Computed values

formula & space group & system & theory & remark & result \\
\hline
α-aluminium oxide & - & Mo substituting for Al (MoAl), overall spin moment 0 μB when the defect charge is -3, 1 μB when it is -4, metastable arrangement when it is -3 & DD-r²SCAN & a lower electronic state was found; an unsure charge correction; such values missed their lab check & free-to-bound emission linewidth at 0 K (electron capture in charge state -3) 0.71 eV; full width at half maximum of the emission band at 0 K for hole capture at charge -4 0.70 eV \\
4H-SiC & P63mc & vacancy of Si next to interstitial H, on the hexagonal site of Si, net spin 1 μB at charge 0 and 2 μB at charge -1 & HISS & may be a broken-symmetry spin state; the spin is unsure; such values missed their lab check & free-to-bound emission linewidth at 0 K (electron capture in charge state 0) 0.31 eV; full width at half maximum of the emission band at 0 K for hole capture at charge -1 0.42 eV \\
monoclinic hafnium dioxide & - & vacancy on the O sublattice paired with Sc substituting for Hf (VO–ScHf), O site with 4 Hf ligands, mean bond length 2.20 Å, net spin moment 1 μB when the charge is 0 and 0 μB when it is -1, metastable geometry at charge 0 & HISS & such values missed their lab check & free-to-bound emission linewidth at 0 K (electron capture in charge state 0) 0.49 eV \\
indium gallium zinc oxide & P2/m & O self-interstitial paired with Hf substituting for In (O$_{\mathrm{i}}$–Hf$_{\mathrm{In}}$), cation-ordered structure, In site coordinated by 6 O, average distance 2.19 Å, total magnetic moment 1 μB for q = +2 and 0 μB for q = +1 & HISS & such values missed their lab check & free-to-bound emission linewidth at 0 K (electron capture in charge state +2) 0.57 eV \\